Calculated properties

- Sr2SnS4 (Ama2, no. 40), lead at the tin position, site fraction 1/4: TPSS (remark: doubtful: it includes the strain energy of another functional's geometry) energy of substitution 1.41 eV
- ordered W0.25Mo0.75 (C2/m, no. 12): EAM (force field) atomic volume 15.8 A^3/atom
- Hf3Zr2C2N3 (Cm), neutral C vacancy (next to 5 Hf and 1 Zr), 30-atom cell: r2SCAN meta-GGA N(E) within ~0.4 eV of E_F 0.243 states/eV per atom
- Ta3SnS6 (P63/mcm, no. 193), neutral tin on the sulfur site, 40-site supercell: vdW-DF2 N(E) within ~0.4 eV of E_F 0.324 states/eV per atom